First-principles data

Mg2ZnTe3 [Cmc21] by r2SCANh (remark: doubtful: it includes the strain energy of another functional's geometry) -> excess enthalpy over a mechanical mixture of P63mc ZnTe and P63mc MgTe 9.378 meV atom⁻¹